Q: What does r2SCAN give for a P substitutional on S (6-fold site) in orthorhombic BaScCuS₃ (space group Cmcm) (1/18 substitution)?
A: The substitution energy E_sub is 2.70 eV.

Q: What does r2SCAN+rVV10 give for Cd substituting for Ag (site 7 of 8) in AuAg8In3 (space group P3m1) (1 in 32) (remark: doubtful: it includes the strain energy of another functional's geometry)?
A: The substitution energy E_sub is -0.10 eV.

Task: estimate the PBEsol result for a Mo substitutional on Zr (site 2 of 2) in monoclinic Hf₄Zr₃N₈ (space group C2/m) (1/6 substitution).
Answer: substitution energy E_sub 3.31 eV

Q: What does PET-OMat-S (machine-learned potential) give for Ga substituting for Ge (site 2 of 5) in Sn6Ge5Si (space group P3m1) (1 in 15)?
A: The substitution energy E_sub is -0.12 eV.

Q: What does PET-OMat-S (machine-learned potential) give for a Co substitutional on Mn in AlB2-type MnB₂ (1/8 substitution)?
A: The substitution energy E_sub is 1.13 eV.

Task: estimate the r2SCAN+rVV10 result for a Re substitutional on Mg in antifluorite Mg₂Ge (space group Fm3̄m) (1/16 substitution).
Answer: substitution energy E_sub 3.76 eV

Q: What does LDA give for a Hf substitutional on Y in beta-Y₂Si₂O₇ (space group C2/m) (1/6 substitution) (remark: doubtful: it includes the strain energy of another functional's geometry)?
A: The substitution energy E_sub is 2.68 eV.

Q: What does PET-OMAD-S (machine-learned potential) give for Al substituting for Ge (site 2 of 4) in Sn3Ge4 (space group R-3m) (1 in 24)?
A: The substitution energy E_sub is 0.43 eV.

Task: estimate the PET-OMat-S (machine-learned potential) result for Rh substituting for Co in TaCoCuAl (space group F-43m) (1 in 8).
Answer: substitution energy E_sub -0.63 eV

Task: estimate the r2SCAN+rVV10 result for an As substitutional on Ge (site 1 of 3) in tetragonal La₂Ni₃MnGe₄ (space group P4̄m2) (1/16 substitution).
Answer: substitution energy E_sub -0.42 eV

Q: What does r2SCAN+D3(BJ)-ATM give for an As substitutional on Ti in delta′-Ti₂N (space group I4₁/amd) (1/20 substitution)?
A: The substitution energy E_sub is 3.35 eV.

Q: What does PBEsol give for a Se substitutional on Te in cubic MgPtTe (space group F4̄3m) (1/8 substitution)?
A: The substitution energy E_sub is 0.24 eV.

Q: What does HSE06 give for a Ti substitutional on Sc in orthorhombic ScRhGe (space group Pnma) (1/8 substitution)?
A: The substitution energy E_sub is 0.95 eV.

Q: What does r2SCAN+SOC give for a vanadium substitutional on Hf (site 1 of 2) in rhombohedral Hf₄Zr₂C₅ (space group R3̄m) (1/12 substitution) (remark: doubtful: it includes the strain energy of another functional's geometry)?
A: The substitution energy E_sub is -0.11 eV.

Q: What does PBEsol give for a P substitutional on N (site 1 of 5) in trigonal TaW₃MoN₅ (space group P3m1) (1/20 substitution)?
A: The substitution energy E_sub is 1.39 eV.

Q: What does r2SCAN give for a P substitutional on Se (next to 1 Ga and 3 Ni) in tetragonal Ni₅GaSe₈ (space group I4̄m2) (1/16 substitution)?
A: The substitution energy E_sub is 0.31 eV.

Q: What does HSE06 give for a Cu substitutional on Ge in tetragonal Sc₂CoAl₄Ge₂ (space group I4/mmm) (1/8 substitution)?
A: The substitution energy E_sub is 1.18 eV.

Task: estimate the r2SCAN+SOC result for a Zn substitutional on Si in trigonal TiSi₂ (space group P3₂12) (1/18 substitution) (remark: doubtful: it includes the strain energy of another functional's geometry).
Answer: substitution energy E_sub 1.33 eV

Q: What does PET-OMat-S (machine-learned potential) give for a Fe substitutional on Ti in cubic Ti₃Sn (space group Pm3̄m) (1/24 substitution)?
A: The substitution energy E_sub is 0.34 eV.

Q: What does PET-OMAD-S (machine-learned potential) give for a Ge substitutional on Ga (next to 2 Co and 3 Ga) in tetragonal LaCoGa₆ (space group P4/mmm) (1/24 substitution)?
A: The substitution energy E_sub is -0.02 eV.

Q: What does PBEsol give for K substituting for Sr in SrRuRhP2 (space group I-4m2) (1 in 5)?
A: The substitution energy E_sub is 1.35 eV.

Task: estimate the PET-OMat-S (machine-learned potential) result for Ru substituting for Al (next to 8 Al and 3 Mn) in gamma2-Mn5Al8 (space group R3m) (1 in 16).
Answer: substitution energy E_sub -0.51 eV

Q: What does rev-vdW-DF2 give for a Pd substitutional on Rh in cubic TiRh₃ (space group Pm3̄m) (1/24 substitution) (remark: doubtful: it includes the strain energy of another functional's geometry)?
A: The substitution energy E_sub is 0.02 eV.

Task: estimate the r2SCAN+rVV10 result for a Bi substitutional on Te (next to 1 Ag, 1 Cu and 2 In) in tetragonal Ag₃CuIn₄Te₈ (space group P4̄) (1/16 substitution).
Answer: substitution energy E_sub 1.35 eV

Q: What does r2SCAN+D3(BJ)-ATM give for Sr substituting for Sc (site 1 of 2) in cubic Sc2O3 (space group Ia-3) (1 in 16)?
A: The substitution energy E_sub is 5.42 eV.

Q: What does AM05 give for a Sb substitutional on Si in trigonal Mg₂SiO₄ (space group P3̄m1) (1/6 substitution) (remark: doubtful: it includes the strain energy of another functional's geometry)?
A: The substitution energy E_sub is 6.48 eV.

Task: estimate the LDA result for Zn substituting for Ga in a sheet of BiSb2GaSe6 (1 in 4) (remark: doubtful: it includes the strain energy of another functional's geometry).
Answer: substitution energy E_sub 0.20 eV

Task: estimate the SG4 result for a W substitutional on Hf (site 3 of 4) in monoclinic Hf₄TaNb₃N₈ (space group Pm) (1/8 substitution) (remark: doubtful: it includes the strain energy of another functional's geometry).
Answer: substitution energy E_sub 3.18 eV

Task: estimate the MACE-MPA-0 (machine-learned potential) result for a Ca substitutional on Sn in cubic Nb₃Sn (1/8 substitution).
Answer: substitution energy E_sub 3.21 eV

Q: What does PBEsol give for Ge substituting for C in Si5C (space group Cmc21) (1 in 6)?
A: The substitution energy E_sub is -1.11 eV.

Task: estimate the PET-MAD-S 1.6 (machine-learned potential) result for Cd substituting for Al (3-fold site) in Ga2AlN2As (space group P3m1) (1 in 6).
Answer: substitution energy E_sub 1.35 eV

Q: What does LDA give for a Ti substitutional on Al in tetragonal Mg₂AgAlTe₄ (space group I4̄2m) (1/5 substitution) (remark: doubtful: it includes the strain energy of another functional's geometry)?
A: The substitution energy E_sub is 0.83 eV.